[r²SCAN+U+rVV10] CoSbO2(PO4) (P1): formation energy per atom = -1.87 eV atom⁻¹